Computed values

With HSE06 hybrid DFT, we obtain for orthorhombic LaY2ScP4 (space group No. 74) (remark: doubtful: it includes the strain energy of another functional's geometry) a formation energy of -1.7 eV per atom.
With GGA-PBEsol, we obtain for In3AlAs4 (space group R-3m) a formation energy of -0.1 eV per atom.
Calculations on monoclinic Pb3Sn2MgS6 (space group No. 12) with r2SCAN meta-GGA yield a formation energy of -0.7 eV per atom.
With WC, we obtain for tetragonal Na2BaSiSe4 (space group No. 121) a formation energy of -1.3 eV per atom.
With r2SCAN+D3(BJ), we obtain for monoclinic PdV2S2Se4 (space group No. 12) a formation energy of -0.7 eV per atom.
Calculations on tetragonal La2TiZnSb2O2 (space group No. 115) with GGA-PBEsol yield a formation energy of -1.8 eV per atom.
Calculations on YNi4Ga2Al (space group R-3m) with SevenNet-0 (machine-learned potential) yield a formation energy of -0.5 eV per atom.
With optPBE-vdW, we obtain for trigonal ZnRhF6 (space group No. 147) (remark: doubtful: it includes the strain energy of another functional's geometry) a formation energy of -1.8 eV per atom.
Calculations on rhombohedral Pd2NiSi4 (space group No. 166) with HSE06 hybrid DFT (remark: doubtful: it includes the strain energy of another functional's geometry) yield a formation energy of -0.4 eV per atom.
Calculations on trigonal NbTaInC (space group No. 164) with mBEEF yield a formation energy of -0.5 eV per atom.
Calculations on orthorhombic WMoO5 (space group No. 51) with r2SCAN meta-GGA yield a formation energy of -2.1 eV per atom.
With GGA-PBEsol, we obtain for orthorhombic TbRu2GeC (space group No. 63) a formation energy of -0.5 eV per atom.
With BLYP, we obtain for RuCu2 (space group P-3m1) a formation energy of 0.2 eV per atom.
Calculations on rhombohedral CdZn3PbO6 (space group No. 160) with TPSS (remark: doubtful: it includes the strain energy of another functional's geometry) yield a formation energy of -1.1 eV per atom.
With MACE-MPA-0 (machine-learned potential), we obtain for tetragonal MoMnIr2 (space group No. 123) a formation energy of -0.2 eV per atom.
With GGA-PBEsol, we obtain for rhombohedral BaNiCu2 (space group No. 160) a formation energy of 0.0 eV per atom.